Relaxed structures from a DFT study of interstitial N at the Si core of the basal 90° Shockley partial in SiC (P63mc)

They can include metastable forms and reference structures, such as a clean host or a free molecule. Learned potentials proposed many of the starting structures, and made any amorphous part.

The defect in the dipole's cell (C448NSi448, charge -1), relaxed in r2SCAN:
897
Lattice="19.5527 -20.1928 -1.5565 17.7566 20.1928 1.5522 0 0 12.3107" pbc="T T T"
Si 8.974 -2.386 -0.185
C 8.889 -5.503 -0.064
C 17.58 -17.966 -0.011
Si 19.368 -17.343 -0.007
C 19.455 -15.449 -0.009
Si 15.935 -14.797 -0.012
Si 21.242 -14.825 -0.01
C 15.97 -12.904 -0.012
C 21.283 -12.922 -0.012
Si 14.206 -12.273 -0.013
Si 19.511 -12.289 -0.011
Si 24.852 -12.31 -0.019
C 14.205 -10.398 -0.013
C 19.52 -10.396 -0.011
C 24.865 -10.399 -0.013
Si 12.429 -9.79 -0.017
Si 17.742 -9.766 -0.011
Si 23.084 -9.755 -0.011
Si 28.433 -9.759 -0.015
C 12.411 -7.915 -0.021
C 17.721 -7.872 -0.01
C 23.077 -7.844 -0.008
C 28.442 -7.832 -0.008
Si 8.883 -7.353 -0.038
Si 14.171 -7.282 -0.013
Si 19.49 -7.24 -0.008
Si 24.861 -7.195 -0.006
Si 30.234 -7.203 -0.015
C 14.13 -5.405 -0.009
C 19.437 -5.351 -0.006
C 24.835 -5.284 -0.001
C 30.261 -5.29 -0.018
Si 10.644 -4.887 -0.02
Si 5.408 -4.813 -0.022
Si 15.875 -4.748 -0.005
Si 21.203 -4.705 -0.006
Si 32.084 -4.692 -0.008
Si 26.629 -4.609 0.021
C 10.652 -3.056 -0.009
C 5.491 -2.926 -0.019
C 15.773 -2.857 0.003
C 21.087 -2.812 -0.006
C 32.175 -2.799 -0.011
Si 13.989 -2.254 0.004
Si 3.79 -2.239 0.011
Si 19.269 -2.199 -0.001
Si 24.683 -2.102 0.023
Si 30.391 -2.1 -0.012
C 13.784 -0.366 0.029
C 19.056 -0.314 0.003
C 36.013 -0.304 0.001
C 24.328 -0.231 -0.012
C 26.587 -2.679 0.079
C 4.056 -0.346 0.073
Si 5.932 0.243 0.123
Si 11.991 0.229 0.072
N 26.8 0.081 1.233
Si 9.406 0.204 1.202
C 8.072 -3.028 1.362
C 8.967 2.095 1.413
C 20.233 -17.98 1.535
C 22.12 -15.466 1.53
C 16.804 -15.433 1.526
Si 23.919 -14.851 1.523
Si 18.581 -14.81 1.527
C 13.325 -12.881 1.525
C 18.623 -12.913 1.527
C 23.953 -12.94 1.522
Si 16.856 -12.282 1.526
Si 22.178 -12.296 1.526
C 11.549 -10.409 1.523
C 16.86 -10.397 1.526
C 22.19 -10.396 1.527
C 27.539 -10.41 1.523
Si 9.773 -9.807 1.518
Si 15.084 -9.776 1.526
Si 20.408 -9.762 1.528
Si 25.76 -9.754 1.526
C 9.765 -7.941 1.508
C 15.063 -7.892 1.525
C 20.391 -7.862 1.53
C 25.761 -7.834 1.532
Si 11.529 -7.325 1.524
Si 16.824 -7.256 1.529
Si 22.168 -7.225 1.531
Si 27.548 -7.184 1.535
C 6.256 -5.456 1.515
C 11.509 -5.463 1.528
C 16.772 -5.371 1.533
C 22.12 -5.33 1.534
C 27.555 -5.267 1.548
Si 8.029 -4.877 1.456
Si 13.242 -4.787 1.529
Si 18.527 -4.726 1.534
Si 23.897 -4.674 1.535
Si 29.386 -4.651 1.535
C 2.89 -2.871 1.542
C 13.167 -2.896 1.542
C 18.412 -2.833 1.537
C 23.783 -2.778 1.537
C 29.455 -2.764 1.539
Si 6.372 -2.358 1.526
Si 11.396 -2.311 1.526
Si 16.611 -2.217 1.543
Si 21.947 -2.175 1.535
Si 33.119 -2.172 1.534
C 21.705 -0.293 1.531
C 33.383 -0.285 1.527
Si 19.903 0.327 1.54
Si 35.167 0.333 1.539
Si 29.807 0.417 1.461
Si 25.153 0.472 1.504
C 19.729 2.22 1.541
C 24.941 2.327 1.545
C 30.056 2.313 1.534
Si 5.181 2.796 1.545
Si 10.752 2.757 1.516
Si 16.155 2.821 1.546
Si 21.476 2.863 1.538
Si 31.841 2.89 1.534
C 5.249 4.697 1.536
C 10.688 4.66 1.531
C 16.067 4.712 1.542
C 21.398 4.748 1.541
C 31.919 4.782 1.538
Si 7.056 5.308 1.509
Si 12.469 5.316 1.539
Si 17.839 5.354 1.541
Si 23.153 5.396 1.542
Si 28.424 5.455 1.541
C 7.077 7.229 1.527
C 12.443 7.226 1.541
C 17.797 7.25 1.541
C 23.119 7.279 1.54
C 28.423 7.324 1.54
Si 10.654 7.855 1.538
Si 16.013 7.87 1.542
Si 21.343 7.884 1.54
Si 26.651 7.914 1.541
C 10.658 9.772 1.543
C 16.007 9.764 1.544
C 21.329 9.764 1.54
C 26.643 9.778 1.533
Si 14.229 10.403 1.545
Si 19.558 10.395 1.542
Si 24.868 10.382 1.536
C 14.251 12.308 1.549
C 19.572 12.286 1.544
C 24.865 12.251 1.533
Si 16.039 12.93 1.548
Si 21.347 12.898 1.541
C 21.389 14.78 1.543
Si 27.642 -2.116 1.647
C 11.155 -0.421 1.593
C 1.347 -0.317 1.554
C 16.391 -0.331 1.56
Si 3.152 0.302 1.569
Si 14.571 0.284 1.584
C 3.354 2.194 1.552
C 14.382 2.178 1.55
Si 26.69 2.923 1.562
C 26.673 4.812 1.559
C 16.096 14.822 1.551
Si 17.891 15.449 1.551
C 18.007 17.345 1.558
Si 16.256 17.994 1.556
C 6.746 -0.523 1.759
C 28.012 -0.306 2.023
C 8.277 -0.527 2.472
Si 8.808 -2.357 2.906
Si 8.882 -7.34 3.042
C 8.878 -5.479 3.018
Si 10.618 -4.831 3.049
C 24.378 -0.252 3.04
C 30.754 -0.227 2.998
Si 32.525 0.36 3.043
Si 7.941 2.719 2.973
C 7.954 4.641 3.027
C 17.571 -17.964 3.065
Si 19.362 -17.343 3.069
C 19.452 -15.449 3.067
Si 15.949 -14.782 3.067
Si 21.239 -14.824 3.067
C 15.977 -12.896 3.066
C 21.282 -12.921 3.065
Si 14.207 -12.278 3.066
Si 19.51 -12.289 3.066
Si 24.854 -12.312 3.059
C 14.207 -10.403 3.065
C 19.52 -10.396 3.067
C 24.866 -10.401 3.065
Si 12.432 -9.795 3.061
Si 17.741 -9.767 3.067
Si 23.083 -9.758 3.067
Si 28.432 -9.759 3.065
C 12.418 -7.925 3.057
C 17.719 -7.874 3.068
C 23.074 -7.849 3.07
C 28.441 -7.832 3.075
Si 14.173 -7.283 3.062
Si 19.489 -7.242 3.07
Si 24.856 -7.203 3.071
Si 30.234 -7.203 3.078
C 14.133 -5.406 3.064
C 19.435 -5.352 3.073
C 24.824 -5.299 3.074
C 30.261 -5.289 3.089
Si 5.409 -4.818 3.064
Si 15.874 -4.746 3.071
Si 21.201 -4.708 3.072
Si 32.083 -4.69 3.077
Si 26.613 -4.631 3.084
C 5.497 -2.94 3.073
C 10.575 -2.936 3.056
C 15.77 -2.853 3.079
C 21.081 -2.816 3.073
C 32.175 -2.794 3.083
C 26.544 -2.717 3.1
Si 3.785 -2.248 3.081
Si 13.98 -2.248 3.086
Si 19.266 -2.199 3.076
Si 24.672 -2.13 3.062
Si 30.396 -2.095 3.071
C 13.698 -0.366 3.14
C 3.973 -0.35 3.112
C 19.048 -0.315 3.073
C 36.013 -0.303 3.084
Si 5.766 0.24 3.147
Si 0.506 0.32 3.099
Si 17.249 0.311 3.086
Si 22.548 0.354 3.062
C 6.069 2.131 3.068
C 11.662 2.12 3.087
C 17.07 2.204 3.082
C 22.359 2.244 3.079
C 32.699 2.256 3.071
Si 2.486 2.83 3.094
Si 13.453 2.782 3.09
Si 18.827 2.842 3.077
Si 24.088 2.911 3.085
Si 34.476 2.867 3.074
Si 29.278 2.994 3.088
C 13.377 4.681 3.08
C 18.741 4.73 3.078
C 24.035 4.788 3.086
C 29.3 4.852 3.08
Si 9.758 5.279 3.065
Si 15.157 5.335 3.082
Si 20.502 5.372 3.077
Si 25.79 5.43 3.085
Si 31.069 5.434 3.078
C 9.758 7.208 3.076
C 15.121 7.238 3.081
C 20.462 7.261 3.078
C 25.77 7.304 3.079
Si 7.978 7.864 3.07
Si 13.333 7.861 3.082
Si 18.683 7.877 3.079
Si 23.996 7.899 3.077
Si 29.309 7.917 3.078
C 13.332 9.766 3.084
C 18.672 9.764 3.081
C 23.984 9.768 3.075
Si 11.553 10.421 3.082
Si 16.898 10.399 3.082
Si 22.212 10.388 3.078
C 11.568 12.343 3.087
C 16.919 12.296 3.085
C 22.217 12.27 3.079
Si 18.699 12.917 3.084
Si 23.99 12.868 3.071
Si 13.366 12.952 3.087
C 13.412 14.849 3.091
C 18.754 14.807 3.088
Si 20.538 15.427 3.085
Si 15.221 15.467 3.09
C 15.332 17.363 3.094
Si 18.911 17.979 3.097
Si 11.821 0.22 3.188
C 27.541 2.352 3.152
Si 27.906 0.568 3.639
Si 8.339 0.213 4.294
C 8.058 -3.007 4.496
Si 29.998 0.541 4.528
C 8.796 2.081 4.503
C 20.228 -17.979 4.608
Si 22.034 -17.36 4.612
C 22.118 -15.465 4.604
C 16.806 -15.434 4.606
Si 18.582 -14.811 4.608
Si 23.918 -14.85 4.598
C 13.322 -12.888 4.605
C 18.623 -12.913 4.606
C 23.953 -12.939 4.598
Si 16.856 -12.282 4.606
Si 22.177 -12.296 4.603
C 11.55 -10.408 4.599
C 16.86 -10.397 4.606
C 22.19 -10.396 4.606
C 27.539 -10.411 4.6
Si 9.773 -9.807 4.592
Si 15.084 -9.775 4.603
Si 20.408 -9.762 4.606
Si 25.76 -9.754 4.605
C 9.765 -7.943 4.58
C 15.062 -7.89 4.603
C 20.391 -7.862 4.608
C 25.76 -7.834 4.61
Si 11.528 -7.322 4.587
Si 16.824 -7.256 4.607
Si 22.168 -7.225 4.609
Si 27.545 -7.18 4.615
C 6.257 -5.462 4.596
C 11.507 -5.457 4.581
C 16.771 -5.371 4.61
C 22.121 -5.329 4.612
C 27.533 -5.252 4.629
Si 8.02 -4.868 4.555
Si 13.248 -4.798 4.603
Si 18.526 -4.726 4.612
Si 23.9 -4.674 4.614
Si 29.336 -4.599 4.614
C 2.892 -2.866 4.622
C 13.182 -2.917 4.614
C 18.411 -2.834 4.615
C 23.798 -2.774 4.614
C 29.331 -2.627 4.615
Si 11.415 -2.364 4.627
Si 6.377 -2.299 4.609
Si 16.612 -2.217 4.618
Si 21.946 -2.174 4.611
Si 33.122 -2.17 4.611
C 1.362 -0.317 4.646
C 16.404 -0.331 4.624
C 21.682 -0.295 4.59
C 33.35 -0.279 4.602
Si 14.596 0.287 4.641
Si 19.888 0.327 4.606
Si 35.151 0.337 4.615
Si 25.093 0.384 4.624
C 3.368 2.188 4.636
C 14.397 2.18 4.623
C 19.718 2.22 4.615
C 24.953 2.284 4.631
C 30.152 2.399 4.625
Si 10.683 2.684 4.599
Si 5.201 2.782 4.629
Si 16.162 2.824 4.62
Si 21.464 2.863 4.612
Si 31.896 2.939 4.619
C 10.655 4.619 4.611
C 5.256 4.687 4.616
C 16.072 4.714 4.619
C 21.392 4.75 4.615
C 26.66 4.836 4.636
C 31.943 4.813 4.618
Si 7.063 5.294 4.589
Si 12.452 5.296 4.617
Si 17.841 5.356 4.618
Si 23.143 5.41 4.613
Si 28.425 5.446 4.625
C 7.08 7.221 4.605
C 12.435 7.215 4.618
C 17.799 7.251 4.618
C 23.114 7.288 4.614
C 28.425 7.317 4.619
Si 10.652 7.855 4.615
Si 16.014 7.87 4.619
Si 21.34 7.888 4.616
Si 26.65 7.912 4.615
C 10.657 9.772 4.62
C 16.007 9.764 4.621
C 21.327 9.766 4.617
C 26.643 9.775 4.609
Si 14.229 10.405 4.622
Si 19.557 10.396 4.62
Si 24.868 10.384 4.612
C 14.251 12.31 4.625
C 19.571 12.286 4.622
C 24.867 12.255 4.609
Si 16.04 12.931 4.625
Si 21.346 12.897 4.619
C 16.096 14.824 4.628
C 21.388 14.779 4.621
Si 17.891 15.451 4.628
C 18.006 17.348 4.635
Si 16.254 17.995 4.634
Si 27.363 -2.066 4.68
C 6.595 -0.403 4.689
Si 3.179 0.297 4.67
Si 26.666 2.974 4.658
C 11.025 -0.534 4.837
C 26.839 -0.244 4.865
C 9.483 -0.554 5.513
Si 8.974 -2.386 5.97
C 17.579 -17.965 6.146
Si 19.367 -17.344 6.149
C 19.455 -15.45 6.146
Si 15.937 -14.797 6.144
Si 21.242 -14.825 6.145
C 15.97 -12.905 6.143
C 21.283 -12.922 6.143
Si 14.205 -12.276 6.142
Si 19.511 -12.289 6.144
Si 24.852 -12.31 6.137
C 14.204 -10.4 6.141
C 19.52 -10.396 6.145
C 24.865 -10.4 6.143
Si 12.429 -9.789 6.138
Si 17.742 -9.766 6.144
Si 23.083 -9.757 6.145
Si 28.433 -9.761 6.141
C 12.412 -7.914 6.134
C 17.72 -7.873 6.145
C 23.074 -7.847 6.148
C 28.443 -7.836 6.148
Si 8.883 -7.353 6.117
Si 14.171 -7.282 6.142
Si 19.489 -7.241 6.147
Si 24.857 -7.201 6.15
Si 30.234 -7.204 6.14
C 8.889 -5.503 6.091
C 14.13 -5.404 6.147
C 30.261 -5.29 6.138
Si 10.644 -4.887 6.135
Si 5.408 -4.812 6.133
Si 32.082 -4.689 6.147
C 10.653 -3.056 6.147
C 5.491 -2.926 6.137
C 32.167 -2.788 6.144
Si 30.38 -2.105 6.137
C 24.218 -0.261 6.129
C 30.689 -0.221 6.108
Si 22.478 0.35 6.141
Si 32.511 0.368 6.137
C 11.689 2.121 6.143
C 22.337 2.247 6.15
Si 7.952 2.723 6.091
Si 24.058 2.936 6.147
C 7.958 4.645 6.126
C 24.023 4.807 6.148
Si 9.759 5.283 6.145
Si 7.978 7.863 6.147
C 19.434 -5.352 6.15
C 24.826 -5.293 6.157
Si 15.875 -4.748 6.15
Si 21.199 -4.707 6.151
Si 26.617 -4.625 6.189
C 15.774 -2.856 6.158
C 21.079 -2.813 6.151
C 26.555 -2.7 6.25
Si 13.99 -2.254 6.16
Si 3.79 -2.238 6.167
Si 19.263 -2.197 6.154
Si 24.636 -2.117 6.179
C 13.786 -0.366 6.184
C 4.057 -0.346 6.228
C 19.045 -0.313 6.155
C 36.003 -0.302 6.154
Si 11.992 0.229 6.227
Si 0.493 0.322 6.17
Si 17.238 0.311 6.167
C 6.099 2.14 6.185
C 17.066 2.204 6.162
C 32.704 2.257 6.158
C 27.504 2.358 6.211
Si 13.466 2.794 6.154
Si 18.824 2.841 6.158
Si 29.265 2.945 6.174
Si 34.481 2.867 6.161
C 13.382 4.687 6.156
C 18.739 4.729 6.157
C 29.29 4.822 6.165
Si 15.161 5.338 6.156
Si 20.501 5.372 6.155
Si 31.062 5.423 6.158
Si 25.778 5.451 6.162
C 9.759 7.21 6.153
C 15.124 7.239 6.158
C 20.462 7.262 6.156
C 25.766 7.318 6.154
Si 13.334 7.86 6.156
Si 18.683 7.877 6.158
Si 23.991 7.904 6.154
Si 29.309 7.92 6.155
C 13.334 9.764 6.159
C 18.671 9.765 6.159
C 23.981 9.772 6.152
Si 11.555 10.415 6.16
Si 16.898 10.399 6.16
Si 22.21 10.39 6.156
C 11.574 12.331 6.165
C 16.918 12.297 6.163
C 22.216 12.27 6.156
Si 18.699 12.919 6.162
Si 23.99 12.865 6.15
Si 13.368 12.95 6.165
C 13.417 14.848 6.169
C 18.754 14.809 6.165
Si 20.539 15.43 6.163
Si 15.223 15.468 6.168
C 15.334 17.365 6.171
Si 18.913 17.98 6.177
Si 5.932 0.243 6.279
Si 27.142 0.542 6.538
Si 9.406 0.204 7.357
C 8.072 -3.027 7.518
Si 8.029 -4.877 7.611
Si 25.06 0.54 7.59
C 8.968 2.095 7.569
C 20.233 -17.981 7.691
C 22.12 -15.467 7.686
C 16.805 -15.434 7.683
Si 23.919 -14.852 7.678
Si 18.582 -14.81 7.683
C 13.326 -12.88 7.681
C 18.623 -12.913 7.683
C 23.953 -12.94 7.678
Si 16.855 -12.283 7.682
Si 22.177 -12.296 7.682
C 11.549 -10.405 7.677
C 16.86 -10.398 7.682
C 22.19 -10.396 7.684
C 27.54 -10.411 7.679
Si 9.772 -9.806 7.674
Si 15.084 -9.775 7.68
Si 20.408 -9.762 7.684
Si 25.76 -9.755 7.682
C 9.764 -7.941 7.664
C 15.063 -7.891 7.68
C 20.39 -7.863 7.686
C 25.762 -7.834 7.687
Si 11.529 -7.325 7.679
Si 16.824 -7.256 7.684
Si 22.166 -7.226 7.687
Si 27.55 -7.189 7.691
C 6.256 -5.455 7.67
C 11.509 -5.463 7.684
C 16.772 -5.37 7.688
C 22.116 -5.332 7.69
C 27.559 -5.275 7.702
Si 13.242 -4.787 7.685
Si 18.527 -4.725 7.69
Si 23.891 -4.676 7.694
Si 29.386 -4.654 7.692
C 2.889 -2.871 7.697
C 13.168 -2.895 7.698
C 18.412 -2.832 7.695
C 23.767 -2.784 7.699
C 29.458 -2.761 7.696
Si 6.373 -2.358 7.682
Si 11.396 -2.311 7.682
Si 16.611 -2.216 7.7
Si 21.934 -2.173 7.694
Si 33.114 -2.171 7.691
Si 27.661 -2.098 7.747
C 11.156 -0.421 7.748
C 1.345 -0.317 7.707
C 16.393 -0.33 7.718
C 21.669 -0.293 7.689
C 33.355 -0.279 7.679
Si 3.151 0.302 7.724
Si 14.572 0.285 7.741
Si 19.884 0.328 7.698
Si 35.155 0.335 7.692
Si 29.947 0.39 7.696
C 3.353 2.194 7.707
C 14.382 2.178 7.706
C 19.719 2.221 7.696
C 30.085 2.287 7.709
C 24.896 2.398 7.697
Si 5.181 2.796 7.7
Si 10.753 2.757 7.671
Si 16.155 2.821 7.702
Si 21.464 2.866 7.693
Si 31.857 2.89 7.702
Si 26.646 3.017 7.726
C 5.248 4.697 7.692
C 10.688 4.659 7.687
C 16.068 4.712 7.698
C 21.392 4.751 7.695
C 31.921 4.78 7.697
C 26.655 4.869 7.705
Si 7.056 5.308 7.665
Si 12.47 5.316 7.695
Si 17.839 5.354 7.697
Si 23.143 5.408 7.696
Si 28.424 5.461 7.697
C 7.077 7.229 7.683
C 12.444 7.226 7.696
C 17.798 7.25 7.697
C 23.115 7.288 7.694
C 28.424 7.328 7.693
Si 10.655 7.854 7.694
Si 16.013 7.87 7.698
Si 21.34 7.888 7.695
Si 26.649 7.921 7.692
C 10.658 9.771 7.698
C 16.007 9.764 7.699
C 21.327 9.766 7.695
C 26.643 9.782 7.687
Si 14.229 10.403 7.699
Si 19.557 10.396 7.697
Si 24.866 10.384 7.691
C 14.251 12.308 7.703
C 19.571 12.287 7.699
C 24.865 12.252 7.688
Si 16.039 12.931 7.703
Si 21.346 12.899 7.696
C 16.096 14.824 7.706
C 21.389 14.781 7.698
Si 17.89 15.451 7.706
C 18.004 17.347 7.712
Si 16.252 17.996 7.71
C 28.185 -0.251 7.804
C 6.746 -0.523 7.915
C 8.278 -0.527 8.627
Si 8.808 -2.358 9.061
Si 7.941 2.719 9.128
C 17.575 -17.965 9.224
Si 19.363 -17.343 9.227
C 19.452 -15.449 9.223
Si 15.945 -14.786 9.222
Si 21.239 -14.824 9.222
C 15.977 -12.898 9.221
C 21.282 -12.921 9.221
Si 14.209 -12.274 9.22
Si 19.51 -12.289 9.222
Si 24.854 -12.312 9.215
C 14.207 -10.4 9.219
C 19.52 -10.396 9.223
C 24.866 -10.4 9.22
Si 12.432 -9.794 9.217
Si 17.741 -9.767 9.222
Si 23.084 -9.756 9.223
Si 28.433 -9.76 9.221
C 12.418 -7.924 9.213
C 17.719 -7.874 9.223
C 23.076 -7.846 9.225
C 28.443 -7.834 9.23
Si 8.882 -7.34 9.198
Si 14.173 -7.283 9.218
Si 19.489 -7.241 9.225
Si 24.859 -7.198 9.226
Si 30.235 -7.204 9.233
C 8.878 -5.479 9.174
C 14.133 -5.405 9.22
C 19.435 -5.351 9.229
C 24.83 -5.291 9.228
C 30.264 -5.29 9.243
Si 5.409 -4.818 9.22
Si 10.618 -4.831 9.204
Si 15.874 -4.746 9.227
Si 21.201 -4.706 9.23
Si 32.087 -4.694 9.233
Si 26.622 -4.621 9.226
C 5.496 -2.94 9.228
C 10.575 -2.936 9.212
C 15.77 -2.853 9.236
C 21.082 -2.813 9.236
C 32.183 -2.802 9.24
C 26.567 -2.698 9.219
Si 3.784 -2.248 9.236
Si 13.98 -2.248 9.242
Si 19.266 -2.198 9.236
Si 24.674 -2.11 9.205
Si 30.411 -2.098 9.241
C 19.05 -0.314 9.239
C 36.008 -0.303 9.235
C 24.344 -0.236 9.162
C 30.778 -0.24 9.23
Si 17.25 0.311 9.247
Si 22.534 0.358 9.205
Si 32.532 0.357 9.237
C 6.068 2.131 9.223
C 11.662 2.12 9.242
C 17.071 2.204 9.24
C 22.344 2.249 9.233
C 32.707 2.253 9.237
C 27.511 2.413 9.246
Si 2.486 2.83 9.25
Si 13.454 2.782 9.246
Si 18.827 2.842 9.237
Si 24.06 2.94 9.244
Si 34.479 2.866 9.236
Si 29.273 2.987 9.246
C 7.954 4.641 9.182
C 13.377 4.681 9.236
C 18.741 4.73 9.236
C 24.024 4.812 9.244
C 29.299 4.852 9.23
Si 9.758 5.279 9.221
Si 15.158 5.335 9.238
Si 20.502 5.373 9.236
Si 31.068 5.433 9.236
Si 25.774 5.466 9.239
C 9.758 7.207 9.231
C 15.122 7.238 9.237
C 20.463 7.263 9.235
C 25.763 7.329 9.231
Si 7.978 7.863 9.226
Si 13.333 7.861 9.237
Si 18.684 7.878 9.236
Si 23.99 7.908 9.234
Si 29.31 7.923 9.231
C 13.332 9.766 9.239
C 18.672 9.765 9.236
C 23.98 9.775 9.231
Si 11.553 10.42 9.238
Si 16.898 10.399 9.238
Si 22.209 10.392 9.234
C 11.569 12.342 9.242
C 16.919 12.297 9.24
C 22.215 12.272 9.234
Si 18.699 12.918 9.239
Si 23.989 12.868 9.227
Si 13.366 12.952 9.241
C 13.412 14.85 9.244
C 18.754 14.808 9.242
Si 20.538 15.428 9.24
Si 15.221 15.469 9.245
C 15.329 17.366 9.248
C 13.699 -0.366 9.297
C 3.973 -0.35 9.266
Si 5.765 0.24 9.302
Si 11.821 0.22 9.343
Si 0.504 0.32 9.251
Si 18.91 17.979 9.251
Si 27.835 0.584 9.431
Si 8.339 0.213 10.449
Si 9.773 -9.808 10.75
C 9.765 -7.943 10.737
Si 11.528 -7.323 10.743
C 11.507 -5.457 10.737
Si 8.02 -4.868 10.71
C 8.058 -3.007 10.651
C 26.828 -0.227 10.698
Si 25.113 0.409 10.726
C 8.796 2.081 10.659
Si 7.063 5.294 10.744
C 20.231 -17.979 10.765
Si 22.035 -17.36 10.767
C 22.119 -15.465 10.76
C 16.804 -15.435 10.762
Si 18.581 -14.812 10.763
Si 23.918 -14.85 10.753
C 13.327 -12.878 10.759
C 18.622 -12.914 10.761
C 23.953 -12.939 10.753
Si 16.855 -12.283 10.761
Si 22.177 -12.295 10.759
C 11.549 -10.407 10.756
C 16.859 -10.397 10.761
C 22.191 -10.395 10.761
C 27.539 -10.411 10.756
Si 15.084 -9.774 10.759
Si 20.409 -9.761 10.762
Si 25.76 -9.753 10.76
C 15.062 -7.889 10.759
C 20.393 -7.859 10.764
C 25.761 -7.831 10.765
Si 16.824 -7.256 10.762
Si 22.172 -7.22 10.764
Si 27.546 -7.177 10.768
C 6.257 -5.462 10.752
C 16.771 -5.37 10.766
C 22.128 -5.323 10.767
C 27.538 -5.248 10.776
Si 13.248 -4.798 10.759
Si 18.527 -4.726 10.768
Si 23.909 -4.662 10.769
Si 29.34 -4.596 10.768
C 2.892 -2.866 10.777
C 13.181 -2.917 10.769
C 18.411 -2.834 10.773
C 23.818 -2.759 10.77
C 29.342 -2.623 10.767
Si 11.415 -2.364 10.782
Si 6.376 -2.299 10.764
Si 16.612 -2.217 10.775
Si 21.961 -2.171 10.768
Si 33.129 -2.174 10.771
Si 27.383 -2.042 10.8
C 6.594 -0.403 10.844
C 1.362 -0.318 10.799
C 16.405 -0.331 10.783
C 21.713 -0.29 10.76
C 33.373 -0.286 10.771
Si 3.179 0.297 10.824
Si 14.596 0.287 10.798
Si 19.904 0.327 10.771
Si 35.159 0.334 10.776
Si 29.865 0.526 10.767
C 3.368 2.188 10.791
C 14.398 2.18 10.78
C 19.723 2.22 10.776
C 24.952 2.302 10.761
C 30.13 2.39 10.781
Si 10.683 2.685 10.755
Si 5.201 2.782 10.784
Si 16.163 2.824 10.778
Si 21.468 2.864 10.775
Si 31.879 2.923 10.777
Si 26.654 3.021 10.769
C 10.655 4.619 10.766
C 5.256 4.687 10.772
C 16.072 4.714 10.775
C 21.395 4.751 10.775
C 31.939 4.805 10.773
C 26.653 4.873 10.767
Si 12.452 5.296 10.772
Si 17.842 5.356 10.775
Si 23.146 5.413 10.78
Si 28.425 5.462 10.772
C 7.08 7.221 10.76
C 12.436 7.215 10.773
C 17.799 7.251 10.774
C 23.116 7.29 10.775
C 28.425 7.33 10.769
Si 10.652 7.855 10.77
Si 16.014 7.87 10.775
Si 21.341 7.889 10.774
Si 26.649 7.916 10.773
C 10.658 9.771 10.775
C 16.007 9.764 10.776
C 21.327 9.767 10.773
C 26.642 9.778 10.767
Si 14.23 10.404 10.777
Si 19.557 10.396 10.775
Si 24.867 10.385 10.769
C 14.252 12.309 10.779
C 19.57 12.286 10.777
C 24.866 12.256 10.765
Si 16.04 12.931 10.779
Si 21.345 12.898 10.775
C 16.096 14.824 10.782
C 21.388 14.779 10.777
Si 17.891 15.451 10.783
C 18.006 17.348 10.789
Si 16.253 17.995 10.789
C 11.025 -0.534 10.992
C 9.483 -0.555 11.669
Si 27.695 0.603 12.119
Si 7.952 2.723 12.247
C 30.743 -0.244 12.284
Si 0.498 0.321 12.326
Si 17.244 0.31 12.324
Si 22.54 0.357 12.303
Si 32.519 0.351 12.306
C 6.099 2.14 12.34
C 11.689 2.121 12.298
C 17.069 2.203 12.319
C 22.358 2.248 12.31
C 32.7 2.249 12.314
C 27.512 2.456 12.279
Si 13.466 2.794 12.309
Si 18.828 2.84 12.315
Si 24.09 2.915 12.309
Si 34.475 2.863 12.316
Si 29.265 2.999 12.302
C 7.958 4.645 12.282
C 13.382 4.688 12.311
C 18.741 4.728 12.314
C 24.036 4.792 12.311
C 29.3 4.863 12.312
Si 9.759 5.283 12.3
Si 15.16 5.338 12.312
Si 20.503 5.371 12.313
Si 25.792 5.433 12.326
Si 31.067 5.437 12.31
C 9.759 7.21 12.308
C 15.123 7.239 12.313
C 20.463 7.261 12.313
C 25.771 7.308 12.317
Si 7.978 7.864 12.303
Si 13.334 7.86 12.311
Si 18.684 7.877 12.314
Si 23.997 7.9 12.313
Si 29.31 7.92 12.311
C 13.334 9.764 12.314
C 18.672 9.764 12.314
C 23.983 9.769 12.309
Si 11.555 10.415 12.315
Si 16.898 10.399 12.316
Si 22.212 10.388 12.311
C 11.575 12.33 12.32
C 16.918 12.297 12.318
C 22.217 12.269 12.312
Si 13.369 12.948 12.32
Si 18.699 12.918 12.317
Si 23.99 12.865 12.306
C 13.419 14.843 12.324
C 18.754 14.808 12.32
Si 20.538 15.43 12.319
Si 15.225 15.466 12.323
C 15.339 17.361 12.328
Si 18.913 17.98 12.332
